DFT results

Compound, Space group, Theory, Remark, Result
Mg5Sc4, I4/mmm, PET-OMAD-S (machine-learned potential), -, elastic stiffness c11 83.19 GPa; elastic stiffness c12 1.58 GPa; elastic stiffness c13 35.42 GPa; elastic stiffness c33 66.42 GPa; elastic stiffness c44 41.21 GPa
SrNi4O8, R-3m, GGA-PBEsol, doubtful: the cell is unstable against strain in DFT, elastic stiffness c11 143.5 GPa; elastic stiffness c12 159.8 GPa; elastic stiffness c13 37.80 GPa; elastic stiffness c33 117.8 GPa; elastic stiffness c44 6.88 GPa
Zn2SiO4, P-3m1, MACE-MPA-0 (machine-learned potential), -, elastic stiffness c11 113.9 GPa; elastic stiffness c12 127.6 GPa; elastic stiffness c13 82.72 GPa; elastic stiffness c33 293.9 GPa; elastic stiffness c44 43.95 GPa
TaRhCoZn, F-43m, GGA-PBEsol, doubtful: the cell is unstable against strain in DFT, elastic stiffness c11 204.2 GPa; elastic stiffness c12 232.1 GPa; elastic stiffness c44 108.8 GPa
Ti2Ag3, P4/nmm, SevenNet-0 (machine-learned potential), -, elastic stiffness c11 111.4 GPa; elastic stiffness c12 119.8 GPa; elastic stiffness c13 101.1 GPa; elastic stiffness c33 105.7 GPa; elastic stiffness c44 42.87 GPa
SrCaGe, P4/nmm, r²SCAN, -, elastic stiffness c11 68.05 GPa; elastic stiffness c12 2.15 GPa; elastic stiffness c13 25.74 GPa; elastic stiffness c33 61.28 GPa; vL (polycrystal) 4.194 km s⁻¹; aggregate shear-wave velocity VS 2.454 km s⁻¹
Ca2PdO4, Fd-3m, r²SCAN, doubtful: the cell is unstable against strain in DFT, elastic stiffness c11 -1894 GPa; elastic stiffness c12 1121 GPa; elastic stiffness c44 17.68 GPa
Au3SnSb2, I4/mmm, PET-MAD-S 1.6 (machine-learned potential), -, elastic stiffness c11 96.06 GPa; elastic stiffness c12 98.22 GPa; elastic stiffness c13 51.98 GPa; elastic stiffness c33 111.1 GPa; elastic stiffness c44 -4.51 GPa